* hexagonal Mg-Ru-Rh-Sn compound Mg₃RuRh₂Sn₃(101̄0) surface in #189, 19.5 Å slab: r²SCAN calculated band gap 0.00 eV
* tetragonal TiCs₂ClBr₅(100) surface in #107, 11.2 Å slab: HISS+SOC calculated band gap 3.14 eV
* orthorhombic titanium nitride Ti₃N₄ in #62: evGW@r2SCAN calculated band gap 0.87 eV; vs measured: Ti3N4 (phase not stated): optical gap = 0.93 eV
* monoclinic Al₄HgSb₄Te in #8: sX-LDA calculated band gap 1.16 eV
* hexagonal Cr-Rh compound CrRh₅(101̄0) surface in #189, 12.0 Å slab: GGA-PBEsol calculated band gap 0.00 eV
* TaNbCo in Fmmm: HSE12 calculated band gap 0.00 eV
* Co2NiAl5 in I4mm, (100) surface, 4.0 Å film: HSE12 calculated band gap 0.00 eV
* YRuO4 in P21/c, (001) surface, 10.8 Å film: SCAN+rVV10 calculated band gap 0.00 eV
* Au2Ag6Sb in Immm, (010) surface, 13.0 Å film: HSE calculated band gap 0.00 eV
* orthorhombic cadmium mercury sulfide Cd₂HgS₃(010) surface in #36, 10.8 Å slab: N12-SX calculated band gap 2.08 eV
* tetragonal Rh-In compound RhIn₄(001) surface in #123, 12.0 Å slab: GGA-PBEsol calculated band gap 0.00 eV
* Mg4HfZr3Cu3AgIn4 in R3m: BEEF-vdW calculated band gap 0.00 eV
* monoclinic yttrium chromium manganese oxide Y₂CrMnO₆(010) surface in #14, 8.5 Å slab: HSEsol (remark: not the ground state) calculated band gap 2.61 eV
* PtPd2Ge4 in R-3m, (11-20) surface, 5.9 Å film: HSE calculated band gap 0.00 eV
* monoclinic calcium manganese bromide Ca₂MnBr₆ in #12, two-dimensional (2D) nanosheet, 1 layer thick: HSE calculated band gap 4.69 eV
* Al2C in P63/mmc: OFR2 calculated band gap 0.00 eV
* rhombohedral lead cadmium tin selenide Pb₂CdSnSe₄ in #160: vdW-DF-cx calculated band gap 0.28 eV
* KCN in Pmmn, (001) surface, 21.1 Å film: HSE calculated band gap 6.33 eV
* trigonal Al-Ni-Pt compound Al₃NiPt in #156: HSE12 calculated band gap 0.00 eV
* monoclinic ReW₄S₉Te in #8: rVV10 calculated band gap 0.00 eV
* Ca2SCl2 in R-3m: HSE06+D3(BJ) calculated band gap 4.83 eV
* ScMnPt2 in I4/mmm, (100) surface, 6.1 Å film: vdW-DF calculated band gap 0.00 eV
* Mg2ZnTe3 in Cc, (010) surface, 6.7 Å film: r²SCAN calculated band gap 2.44 eV
* orthorhombic iron cobalt germanide Fe₂Co₅Ge(100) surface in #55, 7.3 Å slab: HSE calculated band gap 0.00 eV